Relaxed structures from a DFT study of these cases:
- trimethylgallium adsorbed on a full inhibitor layer of aniline (bound by aniline + OH* → C6H6N* + H2O; 4.2 per nm²) on amorphous HfO2 with 6.7 OH per nm²
- the reaction O-H* + GaMe3 → O-GaMe2* + CH4 (GaMe3 = trimethylgallium) at a full inhibitor layer of aniline (bound by aniline + OH* → C6H6N* + H2O; 4.2 per nm²) on amorphous HfO2 with 6.7 OH per nm²
- the reaction [C6H6N]* + GaMe3 → Me* + [C6H6N]GaMe2 (GaMe3 = trimethylgallium) at a full inhibitor layer of aniline (bound by aniline + OH* → C6H6N* + H2O; 4.2 per nm²) on amorphous HfO2 with 6.7 OH per nm²
- trimethylgallium adsorbed on a full inhibitor layer of aniline (bound by aniline + OH* → C6H6N* + H2O; 4.2 per nm²), less one molecule per cell, on amorphous HfO2 with 6.7 OH per nm²
- the reaction O-H* + GaMe3 → O-GaMe2* + CH4 (GaMe3 = trimethylgallium) at a full inhibitor layer of aniline (bound by aniline + OH* → C6H6N* + H2O; 4.2 per nm²), less one molecule per cell, on amorphous HfO2 with 6.7 OH per nm²
- the reaction [C6H6N]* + GaMe3 → Me* + [C6H6N]GaMe2 (GaMe3 = trimethylgallium) at a full inhibitor layer of aniline (bound by aniline + OH* → C6H6N* + H2O; 4.2 per nm²), less one molecule per cell, on amorphous HfO2 with 6.7 OH per nm²

They can include metastable forms and reference structures, such as a clean host or a free molecule. Learned potentials proposed many of the starting structures, and made any amorphous part.

A slab (C26GaH39Hf28N4O59), relaxed in r2SCAN+rVV10 with the first 49 atoms held:
157
Lattice="11.0452 0 0 -0.3012 10.8186 0 0 0 30" pbc="T T F"
H 3.936 6.808 6
O 4.147 7.473 6.655
H 0.503 1.544 7.021
H 2.618 3.776 7.005
O 1.034 0.885 7.479
O 1.971 3.436 7.627
H 6.892 8.544 7.691
O 1.544 9.102 7.87
O 9.528 8.735 8.066
Hf 3.057 7.979 8.209
H 4.377 10.627 8.22
O 2.018 6.307 8.3
O 4.565 9.685 8.312
O 6.901 8.257 8.61
Hf -0.088 9.996 8.559
O 10.165 4.413 8.75
Hf 2.333 1.742 8.914
O 4.261 1.958 8.916
Hf 1.026 4.792 8.981
H 6.879 6.044 8.958
O 9.872 0.572 9.287
O 6.962 5.309 9.578
O 7.571 2.533 9.751
Hf 8.725 8.243 9.782
O 1.72 0.124 9.932
Hf 5.617 9.168 10.042
O 1.548 3.061 10.13
Hf 8.717 4.309 10.109
O 3.958 7.954 10.117
Hf 5.618 2.347 10.356
O 9.403 6.454 10.389
O 10.53 9.066 10.431
O 5.564 0.263 10.567
Hf 8.797 1.012 10.78
O 7.66 9.826 10.836
O 0.983 5.385 10.872
O 5.046 4.194 10.951
O 6.887 7.56 10.973
O 9.74 2.813 11.216
Hf 6.206 5.764 11.69
O 1.466 8.172 11.661
Hf 0.733 10.249 11.7
Hf -0.152 6.857 11.828
Hf 0.517 3.438 11.92
O 7.726 4.499 11.956
O 4.279 2.079 12.061
O 6.846 1.814 12.203
Hf 3.387 7.977 12.179
O 5.192 9.052 12.168
O 9.971 0.182 12.254
O 4.172 6.12 12.341
O 1.002 1.488 12.35
O 2.792 10.184 12.545
Hf 5.159 0.297 12.637
O 10.265 5.031 12.567
Hf 4.039 3.975 12.805
O 9.398 8.101 12.798
Hf 7.369 8.689 12.767
O 2.079 3.966 13.157
O 6.732 6.883 13.476
O 6.69 10.458 13.526
Hf 7.466 3.139 13.585
O 5.793 4.31 13.618
O 0.435 9.905 13.72
O 0.397 6.833 13.898
Hf 10.782 1.069 13.977
O -0.043 3.159 14.207
O 8.859 1.74 14.255
O 3.012 8.131 14.251
O 4.438 0.112 14.534
Hf 10.202 5.12 14.538
O 8.276 4.678 14.835
Hf 10.136 8.611 14.751
Hf 2.234 10.104 14.754
O 7.916 8.74 14.885
O 6.546 1.922 15.035
O 3.891 2.848 15.003
H 5.71 4.916 15.019
O 1.608 1.207 15.082
Hf 1.903 3.308 15.14
O 3.156 5.26 15.095
Hf 7.92 0.155 15.177
O 9.622 10.532 15.347
Hf 7.457 6.637 15.391
Hf 1.9 6.854 15.35
O 9.473 6.803 15.551
O 0.937 8.633 15.848
O 0.665 5.076 15.879
O 5.808 5.35 15.935
Hf 4.913 1.424 15.998
O 6.58 0.135 16.756
H 10.933 1.859 16.77
H 3.968 9.733 16.763
N 3.27 10.481 16.811
H 9.518 2.921 16.885
Hf 4.059 4.819 16.936
O 2.326 3.672 17.177
O 2.829 6.591 17.214
N 7.032 7.359 17.321
H 9.582 8.186 17.347
C 10.459 2.638 17.371
H 7.315 3.493 17.581
H 6.355 10.397 17.553
Ga 0.543 4.237 17.679
H 6.121 7.089 17.687
H 1.811 1.379 17.777
N 4.768 2.74 17.778
H 2.775 7.081 18.042
C 8.916 8.762 17.979
C 7.575 8.359 18.105
C 2.714 10.456 18.104
H 3.866 2.506 18.198
H 10.197 2.164 18.319
C 2.116 0.633 18.498
C 7.033 3.18 18.584
H 10.473 10.086 18.585
H 5.908 5.426 18.723
N 4.9 5.573 18.718
H 10.046 5.87 18.737
C 9.433 9.811 18.724
C 5.733 2.726 18.817
H 3.787 8.712 18.76
H 0.626 6.542 18.868
C 0.045 5.624 18.955
C 3.078 9.485 19.045
C 6.8 9.033 19.075
H 5.783 8.702 19.256
H 8.922 3.682 19.454
C 7.93 3.289 19.639
C 8.641 10.492 19.643
H 2.442 5.337 19.665
C 1.632 0.673 19.799
C 7.326 10.077 19.827
H 0.094 5.28 19.989
C 4.486 5.919 19.988
H 0.941 1.461 20.083
C 5.373 2.328 20.108
H 9.343 0.498 20.22
H 4.366 1.964 20.291
C 2.587 9.524 20.343
C 3.143 5.767 20.372
H 6.694 10.577 20.552
H 6.432 6.525 20.685
C 1.712 10.533 20.732
C 7.562 2.92 20.928
C 5.385 6.412 20.953
H 2.897 8.761 21.049
C 6.281 2.427 21.152
C 2.717 6.102 21.649
H 8.262 3.02 21.748
H 1.329 10.566 21.744
H 1.673 5.971 21.912
H 5.977 2.132 22.149
C 4.953 6.737 22.228
C 3.615 6.593 22.59
H 5.672 7.11 22.949
H 3.284 6.85 23.588

A slab (C19H31Hf28N3O59), relaxed in r2SCAN+rVV10 with the first 49 atoms held:
140
Lattice="11.0452 0 0 -0.3012 10.8186 0 0 0 30" pbc="T T F"
H 3.936 6.808 6
O 4.147 7.473 6.655
H 0.503 1.544 7.021
H 2.618 3.776 7.005
O 1.034 0.885 7.479
O 1.971 3.436 7.627
H 6.892 8.544 7.691
O 1.544 9.102 7.87
O 9.528 8.735 8.066
Hf 3.057 7.979 8.209
H 4.377 10.627 8.22
O 2.018 6.307 8.3
O 4.565 9.685 8.312
O 6.901 8.257 8.61
Hf -0.088 9.996 8.559
O 10.165 4.413 8.75
Hf 2.333 1.742 8.914
O 4.261 1.958 8.916
Hf 1.026 4.792 8.981
H 6.879 6.044 8.958
O 9.872 0.572 9.287
O 6.962 5.309 9.578
O 7.571 2.533 9.751
Hf 8.725 8.243 9.782
O 1.72 0.124 9.932
Hf 5.617 9.168 10.042
O 1.548 3.061 10.13
Hf 8.717 4.309 10.109
O 3.958 7.954 10.117
Hf 5.618 2.347 10.356
O 9.403 6.454 10.389
O 10.53 9.066 10.431
O 5.564 0.263 10.567
Hf 8.797 1.012 10.78
O 7.66 9.826 10.836
O 0.983 5.385 10.872
O 5.046 4.194 10.951
O 6.887 7.56 10.973
O 9.74 2.813 11.216
Hf 6.206 5.764 11.69
O 1.466 8.172 11.661
Hf 0.733 10.249 11.7
Hf -0.152 6.857 11.828
Hf 0.517 3.438 11.92
O 7.726 4.499 11.956
O 4.279 2.079 12.061
O 6.846 1.814 12.203
Hf 3.387 7.977 12.179
O 5.192 9.052 12.168
O 9.966 0.185 12.263
O 1.002 1.491 12.351
O 4.179 6.127 12.351
Hf 5.151 0.295 12.645
O 10.28 5.037 12.588
O 2.792 10.19 12.555
Hf 4.045 3.956 12.817
O 9.398 8.11 12.799
Hf 7.373 8.693 12.76
O 2.072 4.024 13.143
O 6.748 6.89 13.476
O 6.697 10.461 13.515
Hf 7.484 3.153 13.567
O 5.811 4.338 13.61
O 0.439 9.913 13.728
O 0.38 6.869 13.908
Hf 10.781 1.071 13.987
O -0.05 3.154 14.197
O 8.853 1.753 14.296
O 2.988 8.109 14.251
O 4.459 0.046 14.566
Hf 10.238 5.147 14.57
Hf 10.142 8.617 14.749
O 3.879 2.823 14.8
O 8.289 4.703 14.82
Hf 2.23 10.083 14.774
O 7.924 8.749 14.89
O 6.5 1.912 14.962
H 5.718 4.953 14.964
O 1.582 1.23 15.079
Hf 1.875 3.36 15.096
Hf 7.898 0.16 15.175
O 3.191 5.228 15.163
Hf 7.478 6.662 15.384
Hf 1.888 6.814 15.374
O 9.616 10.54 15.377
O 9.492 6.828 15.598
O 0.748 5.024 15.814
Hf 4.853 1.503 15.917
O 5.822 5.389 15.893
O 0.948 8.629 15.862
H 7.567 3.539 16.644
O 6.525 0.16 16.727
N 3.123 10.674 16.855
Hf 4.17 4.874 16.959
O 2.605 3.428 17.125
H 3.879 10.014 17.053
H 0.904 0.664 17.243
O 2.898 6.636 17.201
N 6.918 7.371 17.29
H 9.433 8.225 17.483
H 6.294 10.406 17.512
H 6.03 7.022 17.634
N 5.175 2.921 17.684
C 7.591 3.351 17.707
H 2.206 2.944 17.859
H 9.674 3.816 17.874
H 2.833 7.102 18.036
C 2.841 0.251 18.075
C 1.522 0.723 18.131
C 7.389 8.345 18.138
C 8.733 8.757 18.116
H 4.485 2.614 18.372
C 6.416 2.999 18.375
C 8.778 3.511 18.409
H 10.243 10.018 18.925
C 4.687 5.616 19.034
C 9.195 9.75 18.964
H 5.508 8.649 19.146
C 6.542 8.978 19.076
H 4.319 10.733 19.24
C 3.597 0.278 19.26
C 1.012 1.266 19.307
H -0.011 1.627 19.316
H 5.727 5.432 19.324
H 4.438 6.632 19.356
H 4.086 4.948 19.678
C 6.472 2.778 19.754
C 8.823 3.318 19.786
C 7.017 9.971 19.925
C 8.345 10.378 19.869
H 5.564 2.512 20.286
H 9.744 3.473 20.335
C 3.073 0.799 20.435
H 9.012 0.341 20.522
C 1.782 1.318 20.465
C 7.662 2.941 20.45
H 6.34 10.434 20.636
H 3.683 0.808 21.331
H 1.377 1.737 21.377
H 7.676 2.785 21.523

A molecule (C8GaH12N), relaxed in r2SCAN+rVV10:
22
C8GaH12N
N -0.409 0.031 -0.919
C 0.832 0.379 -0.405
C 1.151 0.189 0.946
C 2.398 0.547 1.436
C 3.363 1.102 0.603
C 3.056 1.293 -0.739
C 1.813 0.94 -1.238
H -0.468 0.224 -1.91
H 0.417 -0.244 1.613
H 2.617 0.387 2.486
H 4.334 1.379 0.992
H 3.793 1.724 -1.408
H 1.586 1.096 -2.288
Ga -1.948 -0.676 -0.191
C -2.062 -1.106 1.703
H -3.047 -1.5 1.953
H -1.88 -0.219 2.312
H -1.312 -1.851 1.975
C -3.342 -0.89 -1.535
H -3.699 -1.921 -1.559
H -4.201 -0.26 -1.294
H -2.992 -0.624 -2.533
